Calculated properties

With DFT-r2SCAN, we obtain for NiAg (R-3m) a density of states within about 0.2 eV of the Fermi level of 0.884 states/eV per atom, a mean Fermi velocity of 3.860 10⁵ m/s, a spin polarisation near the Fermi level of -61.59 % and a largest spin moment on one atom of 0.490 μB. Calculations on KLaCr2O6 (P4/mmm, #123) (P = 8 GPa) with DFT-r2SCAN yield a density of states within about 0.2 eV of the Fermi level of 0.354 states/eV per atom, a spin polarisation near the Fermi level of 100 % and a largest spin moment on one atom of 1.612 μB. Calculations on Ti5Al2C3 (R-3m, #166) (+1% equibiaxial strain in (10-10), other strain components zero) with DFT-PBEsol yield a density of states within about 0.2 eV of the Fermi level of 0.336 states/eV per atom, an energy relative to the unstrained cell of 3.045 meV/atom and a mean in-plane stress, positive in tension of 3.717 GPa. With DFT-PBEsol, we obtain for LiCuAsCl (Pmmn, #59) (at the lattice parameters of LiAgAsCl) a density of states within about 0.2 eV of the Fermi level of 0.256 states/eV per atom. With DFT-PBE, we obtain for CuCo2AlO4 (C2/m, #12) (+2% equibiaxial strain in (001), other strain components zero) a density of states within about 0.2 eV of the Fermi level of 0.357 states/eV per atom, an energy relative to the unstrained cell of 10.96 meV/atom and a mean in-plane stress, positive in tension of 8.436 GPa. With DFT-PBEsol, we obtain for Zr4Al2SbP (Pm) (-1.5% biaxial strain in the (001) plane) a density of states within about 0.2 eV of the Fermi level of 0.362 states/eV per atom, an energy relative to the unstrained cell of 5.205 meV/atom and a mean in-plane stress, positive in tension of -2.803 GPa. Calculations on InPbS (R-3m, #166) (P = 3 GPa) with rev-vdW-DF2 yield a density of states within about 0.2 eV of the Fermi level of 0.527 states/eV per atom. Calculations on MoWN2 (Pmm2) with DFT-r2SCAN yield a density of states within about 0.2 eV of the Fermi level of 0.507 states/eV per atom and a mean Fermi velocity of 5.639 10⁵ m/s. With DFT-PBE, we obtain for BaSrPd4P4 (C2/m, #12) a density of states within about 0.2 eV of the Fermi level of 0.406 states/eV per atom. Calculations on RbCuAlN2 (P-4m2, #115) with DFT (LDA) yield a density of states within about 0.2 eV of the Fermi level of 0.354 states/eV per atom, a spin polarisation near the Fermi level of 32.97 % and a largest spin moment on one atom of 0.306 μB. Calculations on Ni2Cu (I4/mmm, #139) with DFT (LDA) yield a density of states within about 0.2 eV of the Fermi level of 1.859 states/eV per atom, a mean Fermi velocity of 1.851 10⁵ m/s, a spin polarisation near the Fermi level of -50.84 % and a largest spin moment on one atom of 0.354 μB. Calculations on Ti3Mo3Al4 (Amm2, #38) (shear strain of +1.12% between the [001] and [100] directions) with optB88-vdW yield a density of states within about 0.2 eV of the Fermi level of 0.463 states/eV per atom, an energy relative to the unstrained cell of 0.694 meV/atom and a shear stress of 1.265 GPa. With rev-vdW-DF2, we obtain for Ca2LaCP (P4mm) (-0.75% biaxial strain in the (001) plane) a density of states within about 0.2 eV of the Fermi level of 0.075 states/eV per atom. With DFT-PBEsol, we obtain for C5Si3 (P3m1, #156) a density of states within about 0.2 eV of the Fermi level of 0.176 states/eV per atom. With DFT (LDA), we obtain for Ru2CoNi (P-6m2, #187) a density of states within about 0.2 eV of the Fermi level of 1.134 states/eV per atom, a spin polarisation near the Fermi level of 6.55 % and a largest spin moment on one atom of 0.703 μB. With revPBE, we obtain for AuAgZn2 (Fm-3m) a density of states within about 0.2 eV of the Fermi level of 0.241 states/eV per atom and a mean Fermi velocity of 14.44 10⁵ m/s.